Simulation summary

Compound & Space group & Case & Theory & Result \\
\hline
InGa2Al3N6 & P31m & Ge substituting for Ga, 1 in 6 & r2SCAN & length of lattice vector a 5.558 angstrom; c-axis lattice parameter 5.203 angstrom; ⟨dNN⟩ (dopant site, 4-fold coordination) 1.872 angstrom; relative change in mean atomic volume 0.751 % \\
GaInSe2 & #156 & - & r²SCAN+D3(BJ) & length of lattice vector a 3.881 angstrom; c-axis lattice parameter 16.52 angstrom; calculated density 5.277 g cm⁻³; mean NN distance 2.555 angstrom; average interlayer spacing 8.262 angstrom \\